Compound & Symmetry & Case & Functional & Result \\
\hline
LaBS3 & Pna21 & - & DFT (r2SCAN) & strongest Raman line 162 cm-1; strongest Raman line percent of area 13; strongest Raman line efficiency 180 ×10⁻⁹ per cm per sr; total Raman efficiency 1400 ×10⁻⁹ per cm per sr; mean electronic permittivity 5.92 \\
K2TcI6 (potassium hexaiodotechnetate) & P2_1/c, #14 & at 300 kelvin & r2SCAN+rVV10 & median free path (heat carriers) 9.7 nm; median speed (heat carriers) 1.1 km/s; median lifetime (heat carriers) 8.0 ps \\
TaCu3Te3Se & R3m, #160 & electron carriers & HSE06 + spin-orbit coupling & Seebeck coefficient at 600 K (doping 1e+18 per cm³) -699 μV/K; Seebeck coefficient at 600 K (doping 1e+19 per cm³) -501 μV/K; Seebeck coefficient at 600 K (doping 1e+20 per cm³) -303 μV/K; Seebeck coefficient at 600 K (doping 1e+21 per cm³) -115 μV/K \\
wolframite-type manganese(II) molybdate & - & at 600 kelvin & r2SCAN+U & frequency below which heat is carried in 100 nm grains (50%) 97 cm-1; frequency below which heat is carried in 100 nm grains (90%) 359 cm-1 \\